Compound & Theory & Result \\
\hline
CaGe contact to In₂AsP(110) & DFT (r2SCAN) & γ_int -0.36 J/m^2 \\
Amm2 SrNb6O16(010) on Fm-3m MnSe(100) & r²SCAN+rVV10 & interface separation energy 0.59 J/m^2; shortest interatomic distance across the interface 1.98 angstrom; interfacial dipole energy 0.36 eV \\